First-principles data

Within GGA-PBEsol, the band of the symmetric C-H stretch of CH3 bonded to C (2 modes per cell) at the reacting site after the step O-AlMe(OiPr)* + H2O → O-Al(OH)(OiPr)* + CH4 (earlier: AlMe2(OiPr) monomer binds at O-H and loses Me as CH4) on amorphous InGaZnO₄ surface carrying 6.9 × 10¹⁴ OH/cm² (slab model with a cell area of 1.2 nm²) (remark: such values missed their lab check in r2SCAN+rVV10; one small patch, and a learned potential made the glass; the product may have lower forms) is found to have a harmonic wavenumber (intensity-weighted mean) of 2932 cm-1. Within harmonic transition-state theory on optB88-vdW//rev-vdW-DF2, the reaction Ru(acac)2(CO)2* + O* → Ru(CH3C(O)CHC(CH2)O)(acac)(CO)2* + OH* on Ru(10-15) precovered with 5.9 O per nm² (1.69 nm² cell, acac: acetylacetonate) (remark: the same calculation in rev-vdW-DF2 missed its lab check on clean surfaces' barriers; the layer rearranges into a higher form than its reference, and a lower one may exist; the search may have missed a lower arrangement of the layer; may be too fast, as any rise to the separated fragments isn't counted) is found to have a log10 of the forward rate constant in s⁻¹ (200 °C, per site at unit coverages) of -1.4, a log10 of the forward rate constant in s⁻¹ (300 °C, per site at unit coverages) of 1.2 and a log10 of the forward rate constant in s⁻¹ (400 °C, per site at unit coverages) of 2.9. Ag migration by the interstitial mechanism in rutile GeO2 (P42/mnm) (path: the lowest for long-range travel along one line, charge +2) was studied in r²SCAN (remark: the supercell may bias an open shell's anisotropy; not checked against measurements), where its lowest principal value of the saddle's elastic dipole less the ground state's orientation average (positive if it expands the crystal) equals -2.0 eV, its middle principal value of the saddle's elastic dipole less the ground state's orientation average (positive if it expands the crystal) equals -0.2 eV and its highest principal value of the saddle's elastic dipole less the ground state's orientation average (positive if it expands the crystal) equals -0.2 eV. Sb on Mg's site in Mg3CdTe4 (P-43m) (an ordered alloy) was studied in G₀W₀@r2SCAN + r2SCAN+rVV10 relaxation energies (remark: spin-orbit coupling matters here, and is left out; the host's gap may be too narrow; not converged with the cell's size; not checked against measurements), where its transition level above valence band (+1/0) equals 2.07 eV and its transition level above valence band (0/-1) equals 2.54 eV. the reaction 8/3 CoAl(s) + Co(tmeda)Cl2(g) → 2 AlN(s) + 11/3 Co(s) + 2 C(s) + 1/3 [AlCl3]2(g) + 4 CH4(g) (tmeda: tetramethylethylenediamine) was studied in r2SCAN+rVV10//rev-vdW-DF2 (remark: this method missed its lab check, putting depositions too far uphill), where its electronic reaction energy equals -7.10 eV, its reaction free energy with each gas at 1 bar (200 °C) equals -9.61 eV, its reaction free energy with each gas at 1 bar (300 °C) equals -10.04 eV and its reaction free energy with each gas at 1 bar (400 °C) equals -10.46 eV. Within LAK on r2SCAN geometries, an O atom (bonded to 3 In; 3.35 Å from the defect) at interstitial H (charge -1; as H on metal; nearest metals In at 1.9 Å, In at 2.0 Å, Zn at 2.7 Å, Ga at 2.9 Å and In at 3.4 Å) in non-crystalline In–Ga–Zn oxide with [In]:[Ga]:[Zn] = 3:1:1 (remark: such values missed their lab check; a learned potential made the glass; usually not the lowest form at this charge) is found to have a quadrupole coupling C_Q of ¹⁷O of 3.64 MHz. The silicon–gallium complex (Si_C–Ga_Si) in 4H-carborundum (4H polytype, charge 0, spin 1/2, on the hexagonal site of Si and the quasi-cubic site of C, about Cs symmetry, nucleus: C with 4 Si at 1.86 to 1.89 Å, 6.19 Å from the atom with the most spin, mean of 2 alike) was studied in PBEsol on HSE06 geometries (remark: a mean over unlike nuclei or directions), where its isotropic ¹³C hyperfine coupling a equals 5.66 MHz, its axial ¹³C hyperfine coupling b (A∥ = a + 2b) equals 3.56 MHz and its net spin on the atom (in its Voronoi cell) equals 0.031 electrons. the reaction Al(C2H5)2(acac)* → Al(C2H5)(acac)* + C2H5* on Al/Cu-terminated η2-CuAl(001) (axes b < c < a) (acac: acetylacetonate) was studied in rev-vdW-DF2 (remark: this method missed its lab check; the saddle has no imaginary mode on a rigid slab), where its activation barrier from the adsorbed reactant equals 0.52 eV and its energy of the transition state relative to the gas-phase reactant equals -1.77 eV. Within r²SCAN, an O atom (neighbours Ga at 1.90 Å (which has 4 O), In at 2.11 Å (5 O), In at 2.25 Å (5 O), In at 2.29 Å (4 O); 2.61 Å from the defect) at an O vacancy with one H 3.4 Å away (charge 0; as H on metal; the missing O was bonded to 2 In and 2 Ga; the metals nearest to the vacant site are In at 2.2 Å, In at 2.3 Å, Zn at 2.4 Å, In at 2.7 Å and Ga at 3.2 Å) in non-crystalline In–Ga–Zn oxide with [In]:[Ga]:[Zn] = 2:3:1 (remark: a learned potential made the glass; this form is never the stable one in HSE06) is found to have a net s spin on the atom (in its PAW sphere) of 0.018 electrons and a net p spin on the atom (in its PAW sphere) of 0.048 electrons. a bilayer of GaSe-type In2SSe (S-In-In-Se from the bottom) on GaSe-type In2SSe (Se-In-In-S from the bottom) sliding from AbbA BccB to AbbA CaaC stacking (sites lettered from the bottom, anions in capitals) was studied in rev-vdW-DF2 (remark: not checked against measurements; sensitive to the choice of valence shells), where its interlayer binding energy equals 15.87 meV/Å², its sliding barrier equals 22.95 meV per unit cell, its sliding barrier per area equals 1.692 meV/Å² and its peak interlayer shear stress equals 375 MPa. Within GGA-PBEsol, cobalt atoms randomly occupying silicon lattice sites in cobalt monosilicide (P2₁3, no. 198) (starting from ferromagnetic order, with defects on 6% of silicon positions, or 3.1 out of 100 sites in the crystal) is found to have a density of 6.99 g/cm³ and a volume change from the perfect crystal with as many sites (uncertain by 0.5 points or more) of 0.1 %. Within HSE, a Si vacancy near the interface of a pseudomorphically strained Si layer on Si₀.₇₅Ge₀.₂₅(001) (site with 4 bonded Si neighbours, 7.4 Å into Si from interface 1) (remark: one site in one model; shallow levels aren't counted) is found to have a stable charge with the Fermi level at the VBM of Si0.75Ge0.25 of 0.00 e and a stable charge with the Fermi level at the CBM of Si0.75Ge0.25 of -2 e.